Calculated properties

In-Ga-Zn oxide (amorphous, 3:2:1 metal atomic ratio), O atom (neighbours Ga at 1.85 Å (which has 3 O), Zn at 1.93 Å (4 O), In at 2.11 Å (5 O); 3.3 Å from the defect) at an O vacancy holding one H (charge 0; as H on metal; the missing O was bonded to 2 In, 1 Ga and 1 Zn; nearest metals Zn at 1.9 Å, Ga at 2.0 Å, In at 2.5 Å, In at 3.0 Å and In at 3.6 Å) by HSE06 on r2SCAN geometries (remark: a learned potential made the glass; it may ionize in a larger cell; this form is never the stable one in HSE06) → s-orbital spin population in the atom's PAW sphere 0.013 electrons, spin-up minus spin-down p occupancy of the atom's PAW sphere 0.045 electrons
F-43m phase of ZnTe with Na-for-Zn substitution at 6.25% of the Zn positions (doping level 1.1×10²¹ cm⁻³), neutral dopants in a periodic supercell, lattice constants fixed at the undoped r2SCAN+rVV10 values, without SOC by HSE06 on r2SCAN geometries (remark: this method missed its lab check) → computed shift in band-gap energy when the undoped host is given as many holes, balanced by a uniform negative background charge -0.010 eV, absorption-edge blueshift for the pristine host with as many holes and a uniform compensating background 0.460 eV, hole effective mass from the plasma frequency (undoped host in jellium, same p) 0.533 m₀, unscreened plasma energy E_p of the host crystal with the same hole density compensated by jellium instead of dopant ions 1.70 eV
rutile SnO2 [P42/mnm], Ru on Sn's site, charge 0, spin 1, about D2h symmetry by PBEsol on HSE06 geometries → combined contribution of all oxygen atoms to the net spin magnetisation 0.60 electrons, combined contribution of all ruthenium atoms to the net spin magnetisation 1.41 electrons, combined contribution of all tin atoms to the net spin magnetisation -0.01 electrons
C [Fd-3m], Na on C's site, charge -2, spin 1/2, about C3v symmetry, nucleus: C with 4 C at 1.54 to 1.56 Å, 3.83 Å from the atom with the most spin, mean of 3 alike by r2SCAN on HSE06 geometries (remark: in a test radical the isotropic part was over 25% off the all-electron value) → carbon-13 contact hyperfine coupling 7.61 MHz, axial component b of the carbon-13 hyperfine tensor (A∥ = a + 2b) 0.58 MHz
gaseous Si(allyl)F3, name: (allyl)trifluorosilane by binary-encounter-Bethe (BEB) theory on G0W0 levels//ωB97X-D3(BJ) (remark: not checked against measurements) → energy of the electron-impact ionisation cross-section maximum 91 eV
ordered Ga₀.₁₂₅Al₀.₈₇₅N [Cm], substitutional Na on the Ga site, alloy with ordered site occupancies by HSE06 hybrid DFT (remark: a further charge may be stable) → most positive stable charge 1 e, lowest stable net charge -2 e
the gas-phase ligand exchange WBr5 + AlH(CH3)2 → WHBr4 + Al(CH3)2Br by PBE0-D3(BJ)//ωB97X-D3(BJ) (remark: not checked against measurements; strong spin-orbit coupling is left out) → enthalpy of reaction at 298 K -94.5 kJ mol⁻¹
thermal atomic layer deposition of ruthenium on Ru(101̄5) from Ru(dmpd)2, O₃ and H₂ dosed in that order, doses: 10 Pa for 2 s then 100 Pa for 10 s then 100 Pa for 10 s, with 5 s purges, dmpd: 2,4-dimethylpentadienyl by a mean-field microkinetic model on rev-vdW-DF2 (worse than guessing on published processes) (remark: this model missed its lab check; every site acts as a step edge in the model; the precursor already loosens a ligand as it lands; the model has no sink for the precursor's carbon, so any that stays limits growth; by-products leave only because the model's crowding weakens their binding; self-limited growth) → net growth per cycle (GPC) of Ru at 100 °C 0.62 atoms/nm², net growth per cycle (GPC) of Ru at 200 °C 5.8 atoms/nm², net growth per cycle (GPC) of Ru at 300 °C 3.1 atoms/nm², net growth per cycle (GPC) of Ru at 400 °C 1.3 atoms/nm²
gallium phosphide, substitutional Os on the Ga site, spin state with total moment 2 μB for defect charge -1 and 3 μB for defect charge -2 by HSE06 hybrid DFT (remark: the spin is unsure; such values missed their lab check) → emission bandwidth at 0 K for hole capture by a center of charge -2 0.14 eV
α-cristobalite SiO2(101) with 4.9 single silanols per nm², reaction O-H* + SiHMe3 → O-SiMe3* + H2 (first ligand exchange), 1.63 nm² cell by HSE06-D3(BJ)//r2SCAN+rVV10 with a ωB97M-V cluster correction (remark: r2SCAN+rVV10 missed its lab check on barriers) → barrier height ΔE‡ referenced to the adsorbed reactant state 1.73 eV, energy of the activated complex with the isolated reactants taken as zero 1.28 eV, reverse barrier height measured from the adsorbed product state 2.79 eV, overall kinetic barrier (largest E_later − E_earlier over all pairs of states, counting desorption) 1.73 eV
Pb adatom on a free-standing 1H-MoS₂ monolayer with two neighbouring V_S2 column vacancies, top and bottom S missing in each, at the top of the penetration barrier by r2SCAN+rVV10 → distance of the atom from the monolayer mid-plane 0.00 Å, net atomic charge of Pb from Bader analysis -0.11 e, Pb magnetic moment (Hirshfeld) 0.00 μB, total magnetisation 0.0 μB, nearest-neighbour Pb–Mo distance 2.52 Å, deformation energy, E_def, of the 2D sheet 4.18 eV
WSe₂ (monolayer), one impact of a neutral 15 eV Ar atom, incident along the normal, aimed at a point 0.1 Å from the highest W atom, on a line that passes 1.84 Å from Se at the top and 1.87 Å from Se at the top, slab at 0 K, at the moment of the greatest force on the projectile by RPBE on r2SCAN geometries (remark: not checked against measurements; one trajectory, not a mean) → PE vs. resting slab + distant projectile 11.58 eV
CH₃CH₂OH* → CH₃CH₂O* + H* on acac-precovered Mo(110) (2.3 acac/nm²), 1.75 nm² cell, acac: acetylacetonate by rev-vdW-DF2 (remark: this method missed its lab check on clean surfaces' barriers; the layer has a lower arrangement that the search missed; the barrier may be too high, as the path starts above the reactants' lowest state; any barrier to entering the layer is left out) → energy of the activated complex relative to the reactant in the gas phase -0.30 eV
Se_P-doped InAlP₂ (P-4m2) at 6.25% site fraction, 1.4×10²¹ Se/cm³, long-range-ordered alloy, regularly spaced neutral dopants, constrained to the pristine r2SCAN cell, no SO coupling by LAK on r2SCAN geometries (remark: the same calculation in HSE06 missed its lab check) → optical effective mass for E ∥ c (pure host, rigid bands, equal electron count) 0.409 m₀, optical effective mass normal to c of the undoped host at the same electron density in the rigid-band approximation 0.542 m₀
Si(100)-(2×1):H surface (one H per dimer atom) after substitution of I for H at 0.8 sites/nm², recoil ejection of I from the surface, single trajectory, topmost I bonded to 1 surface Si atom and given 4.331 eV of kinetic energy along the outward normal, 1.18 nm² supercell, T = 0 K by r2SCAN molecular dynamics → upward displacement of the I atom at 20.59 fs 0.51 Å, upward displacement of the I atom at 42.59 fs 1.00 Å, upward displacement of the I atom at 71.19 fs 1.53 Å, upward displacement of the I atom at 104.19 fs 2.01 Å, upward displacement of the I atom at 148.19 fs 2.50 Å
shorted capacitor of tetragonal (P4mm) BaTiO₃ (001) on SrO-ended SrRuO₃(001) and under Al(001), 17 cation planes ending in TiO₂, cubic perovskite SrRuO₃ and fcc Al electrodes coherently matched to the film, abrupt single-domain model, P pointing from the top interface toward the bottom by TASK on r2SCAN+rVV10 geometries (remark: not checked against measurements; an electrode reconstructed; sensitive to spin; carriers spilled into the film in r2SCAN+rVV10, so barriers and fields reflect a pinned band edge, not the interface) → E_z in the film (+z along the out-of-plane polarization) 1.4 MV/cm
Cl at the coincidence interface of Cu(111) with two sheets of 2H-MoS2, A = 1.04 nm² per solute, coincidence lattice of 19:12 surface meshes, azimuthal rotation 6.6°, MoS₂ strained by -0.2% and -0.2% by r2SCAN+rVV10 (remark: not checked against measurements; an idealized interface, with no sites tried inside the MoS2) → segregation energy at the most stable site, relative to a substitutional site in bulk Cu (negative = favorable segregation) -1.42 eV
a free-standing (-111) film of 6 cation layers cut from monoclinic (P21/c) Hf0.5Zr0.5O2, Hf and Zr in alternate planes, bare, doped with 1 Ta for Hf and 1 N for O per 44 Å² cell, dopants in the second cation layer by LDA on r2SCAN+rVV10 geometries (remark: not checked against measurements) → solution energy for uptake of monoclinic TaON and release of monoclinic HfO₂ 0.324 eV per Ta, doping-induced change in the vacuum level difference (dopant-side surface minus opposite surface) 0.10 eV
gallium nitride, interstitial F paired with substitutional As on the N site, charge 0, spin 1/2, about Cs symmetry, nucleus: Ga with 3 N at 1.90 to 1.92 Å and 1 As at 2.31 Å, 2.31 Å from the atom with the most spin by r2SCAN on HSE06 geometries (remark: this charge is never the stable one) → C_Q(⁶⁹Ga) 37.4 MHz, spin-up minus spin-down electron count in the atom's Voronoi cell 0.118 electrons
argutite (germania), substitutional Cu on the Ge site, spin state with total moment 2 μB for defect charge -1 and 1 μB for defect charge -2 by HISS (remark: such values missed their lab check) → lattice relaxation energy in charge state -1, starting from the relaxed structure of charge state -2 0.94 eV, Huang-Rhys parameter for charge state -1, from the relaxed geometry of charge state -2 13, effective phonon energy ħΩ in charge state -1, along the -1/-2 configuration coordinate 64 meV, lattice relaxation energy in charge state -2, starting from the relaxed structure of charge state -1 0.98 eV, Huang-Rhys parameter for charge state -2, from the relaxed geometry of charge state -1 14, effective phonon energy ħΩ in charge state -2, along the -1/-2 configuration coordinate 65 meV
reaction Hf(CH3)2Cp2(g) + SiH3CH3(g) → HfSi(s) + 2 CpH(g) + 1/2 C2H4(g) + 2 CH4(g) by optB88-vdW//rev-vdW-DF2 (remark: this method missed its lab check, putting depositions too far uphill) → electronic contribution to the reaction energy 0.45 eV, free energy change of the reaction at 200 °C, 1 bar of each gas -1.00 eV, free energy change of the reaction at 300 °C, 1 bar of each gas -1.33 eV, free energy change of the reaction at 400 °C, 1 bar of each gas -1.64 eV
isolated Co adatom on strained Au(111) (in-plane ε_xx = ε_yy = −3%) by transition-state theory on r2SCAN+rVV10 (remark: not checked against measurements; only a scale, as the barrier is under 3 kT) → hopping rate per path in the easiest direction at 25 °C 6e+11 s⁻¹, hopping rate per path in the easiest direction at 100 °C 7.9e+11 s⁻¹, hopping rate per path in the easiest direction at 250 °C 1.1e+12 s⁻¹, hopping rate per path in the easiest direction at 400 °C 1.3e+12 s⁻¹
amorphous InGaZnO₄ surface carrying 6.9 × 10¹⁴ OH/cm², band of the Al-Cl stretch of Cl bonded to Al (mixed with the Zn-O stretch of O bonded to Al and two Zn; one mode per cell) at the reacting site after the step O-H* + O-AlCl2* → (O)2AlCl* + HCl (earlier: AlCl3 monomer binds at O-H and loses Cl as HCl), simulation cell of 1.2 nm² by r2SCAN+rVV10 (remark: one small patch, and a learned potential made the glass; other bonds also changed, which the equation doesn't show; the product may have lower forms) → mean bond distance of the stretching bonds 2.157 Å, bond-parallel Cartesian force constant k_∥ between the two bonded atoms 9.9 eV/Å²
the reaction Mo(NH3)I3* → MoI3* + NH3* on Mo/N-terminated β-Mo2N(001) by RPBE//rev-vdW-DF2 (remark: this method puts whole depositions too far uphill; close to its periodic image, so may depend on the cell's size; the program warned about an electronic state) → energy of reaction with all species adsorbed separately -0.20 eV